Simulation summary

* Cu3GeTe4 (space group I-42m), neutral vacant Te site: r²SCAN+rVV10 change in net spin moment caused by a single vacancy 0.00 μ_B
* Cu4O(AsO4)2 (space group P-1), neutral vacant O site: DFT (r2SCAN) change in net spin moment caused by a single vacancy 0.00 μ_B